DFT results

RPBE//rev-vdW-DF2 predicts that *SiH$_3$OCH$_3$ → *SiH$_2$OCH$_3$ + *H on TaSi$_2$(10$\bar{1}$2) (Si-terminated) has an E$_{TS}$ − E$_{IS}$, with the adsorbed reactant as initial state of 0.07 eV and a transition-state energy referenced to the vapour-phase reactant of -0.16 eV.